- dimorphite (As4S3): DFT-r2SCAN magnetic moment per atom 0.00 μB per atom
- AlBMn(0 1 0) surface in Cmcm, slab: large: DFT-r2SCAN r²SCAN ΔE_ads(H) -0.41 eV, r²SCAN ΔE_ads(N) -1.01 eV, difference in adsorption energies (H minus N) at the r²SCAN level 0.60 eV